Computed values

| crystal | case | method | remark | core-level Sn 3d5/2 binding-energy shift (relative to Sn bonded to 3 N and C in gaseous Sn(iPr)(NMe2)3) [eV] |
|---|---|---|---|---|
| hydroxylated w-ZnO(0001) with a bridging OH coverage of 5.6 nm⁻² | Sn atom (in C7H19N2Sn; bonded to 2 N and C, and to 2 O of the surface) of the adsorbed product of the step O-H* + Sn(iPr)(NMe2)3 → O-Sn(iPr)(NMe2)2* + HNMe2, coverage 0.92 × 10¹⁴ cm⁻² | PBEsol ΔSCF on r2SCAN+rVV10 geometries | not checked against measurements; the slab has an unscreened polarization field; the product may have lower forms | -1.83 |